Computed values

Task: estimate the harmonic transition-state theory on r²SCAN+rVV10//rev-vdW-DF2 result for the reaction Ru(EtCp)2* + O* → Ru(EtCp)* + cyclo[C(CH2CH3)CHCH(O)CHCH]* on Ru(10-11) (remark: the same calculation in rev-vdW-DF2 missed its lab check on barriers; only an estimate, as no saddle converged).
Answer: lg(kf/s⁻¹) at 200 °C, site-normalised, unit coverages -5.7, lg(kf/s⁻¹) at 300 °C, site-normalised, unit coverages -2.3, lg(kf/s⁻¹) at 400 °C, site-normalised, unit coverages 0.1 and log10 of the backward rate constant in site⁻¹ s⁻¹ at 300 °C and unit coverages -18.0